First-principles data

Fe5SiB2 in I4/mcm, tetragonal by revTPSS -> density 7.23 g/cm³, states at Fermi level 0.71 per eV per atom
Sb4O4Se3 in Amm2 by r²SCAN -> density 6.25 g/cm³, energy above competing phases 223 meV/atom, cohesive energy 3.37 eV/atom
double perovskite Ba2ScTaO6 in Fm-3m by r2SCAN+rVV10 -> density 7.16 g/cm³, energy above competing phases -108 meV/atom, cohesive energy 6.98 eV/atom
CsGaO2 in Fd-3m by r²SCAN -> density 5.24 g/cm³, energy above competing phases 38 meV/atom, cohesive energy 4.26 eV/atom
Sr2ZnMoO6 in I4/m by r²SCAN -> density 5.79 g/cm³, energy above competing phases 3 meV/atom, cohesive energy 5.37 eV/atom
Sc2Te in Pnma, orthorhombic by r2SCAN+rVV10 -> density 5.14 g/cm³, energy above competing phases -9 meV/atom, cohesive energy 4.59 eV/atom, states at Fermi level 0.79 per eV per atom
Mn7Sb10O18Br8 in P-1, triclinic by r2SCAN+U+rVV10 -> density 5.05 g/cm³, energy above competing phases -34 meV/atom
Sc2CO in R-3m, rhombohedral by r²SCAN -> density 4.09 g/cm³, energy above competing phases 20 meV/atom, cohesive energy 6.75 eV/atom, states at Fermi level 0.02 per eV per atom
NdIn3Al8Sb12 in P1, triclinic by HSEsol -> density 4.81 g/cm³, energy above competing phases 90 meV/atom
Mo16FeNi31 in Fmm2 by r²SCAN -> density 9.79 g/cm³, energy above competing phases 24 meV/atom, cohesive energy 5.01 eV/atom, states at Fermi level 0.68 per eV per atom
Fe3Co4 in I4/mmm by r²SCAN -> density 8.46 g/cm³, energy above competing phases -1 meV/atom, cohesive energy 4.88 eV/atom, states at Fermi level 0.36 per eV per atom
PdSO3 in P2_1/m, monoclinic by r2SCAN+rVV10 -> density 4.44 g/cm³, energy above competing phases 53 meV/atom, cohesive energy 4.20 eV/atom
Nb2MoO8 in P1 by r²SCAN -> density 4.39 g/cm³, energy above competing phases 14 meV/atom, cohesive energy 6.33 eV/atom
Dy2AsSe in Pmmn, orthorhombic by r2SCAN+rVV10 -> density 8.37 g/cm³, energy above competing phases -4 meV/atom, states at Fermi level 0.26 per eV per atom
AgMg2GaS4 in I-42m, tetragonal by r²SCAN -> density 3.33 g/cm³, energy above competing phases 12 meV/atom, cohesive energy 3.76 eV/atom
Na2Se2O7 in P-1, triclinic by r2SCAN+rVV10 -> density 3.51 g/cm³, energy above competing phases -12 meV/atom, cohesive energy 3.71 eV/atom
La2Mn3ZnGe4 in P4_2/mcm, tetragonal by r²SCAN -> density 6.73 g/cm³, energy above competing phases 6 meV/atom, cohesive energy 4.07 eV/atom, states at Fermi level 0.40 per eV per atom
ThCu5Sn in Pnma, orthorhombic by r²SCAN -> density 10.01 g/cm³, energy above competing phases 3 meV/atom, cohesive energy 4.33 eV/atom, states at Fermi level 0.29 per eV per atom
Hf6IrMo11O48 in Cm, monoclinic by r2SCAN+rVV10 -> density 5.17 g/cm³, energy above competing phases 52 meV/atom, cohesive energy 6.24 eV/atom
TbTaO4 in P2/c, monoclinic by r²SCAN -> density 9.05 g/cm³, energy above competing phases -70 meV/atom
Ag8Se in I4/mmm by HSE -> density 9.59 g/cm³, energy above competing phases 47 meV/atom
Ti6PtSb in Pm-3, cubic, treated as non-magnetic by r²SCAN -> density 7.53 g/cm³, cohesive energy 5.10 eV/atom, states at Fermi level 0.756 per eV per atom
Ga2Al2SiO8 in C2/m, monoclinic by r²SCAN -> density 4.53 g/cm³, energy above competing phases 56 meV/atom, cohesive energy 5.82 eV/atom
Y2Co3Si in R-3m, rhombohedral by GGA-PBEsol -> density 7.20 g/cm³, energy above competing phases 38 meV/atom, states at Fermi level 0.92 per eV per atom